Calculated properties

formula & space group & functional & remark & bulk/shear modulus ratio & longitudinal wave speed c$_L$ [km s⁻¹] & transverse speed of sound [km s⁻¹] & mean sound speed [km s⁻¹] & characteristic Debye temperature Θ [K] & minimum lattice thermal conductivity [W/m·K] \\
\hline
orthorhombic Y$_6$Rh$_5$Zn & Immm, no. 71 & DFT-r2SCAN & metallic, and in good metals electrons carry most of the heat & 2.80 & 4.54 & 2.23 & 2.51 & 274 & 0.67 \\
orthorhombic La$_6$Mg$_5$Sn & Cmmm, no. 65 & DFT-r2SCAN & metallic, and in good metals electrons carry most of the heat & 1.78 & 3.70 & 2.10 & 2.33 & 220 & 0.44 \\
tetragonal Cs$_4$U(SCN)$_8$ & P4/n, no. 85 & r²SCAN+rVV10 & - & 2.32 & 2.46 & 1.29 & 1.44 & 144 & 0.32 \\
monoclinic Y$_6$Ge$_2$Te$_3$S & C2/m, no. 12 & r²SCAN+rVV10 & metallic, and in good metals electrons carry most of the heat & 1.55 & 4.83 & 2.84 & 3.15 & 315 & 0.66 \\
Zr$_3$SnC$_2$ MAX phase & - & DFT-r2SCAN & metallic, and in good metals electrons carry most of the heat & 1.46 & 6.55 & 3.92 & 4.34 & 508 & 1.2 \\
Sr3SbN & P63/mmc & r²SCAN+rVV10 & - & 2.14 & 3.55 & 1.91 & 2.13 & 208 & 0.44 \\
orthorhombic V$_3$Ir$_5$ & Cmmm, no. 65 & DFT-r2SCAN & metallic, and in good metals electrons carry most of the heat & 1.75 & 5.72 & 3.25 & 3.62 & 449 & 1.2 \\
monoclinic HfTeSe & C2/m, no. 12 & r²SCAN+rVV10 & - & 1.44 & 2.78 & 1.67 & 1.85 & 181 & 0.37 \\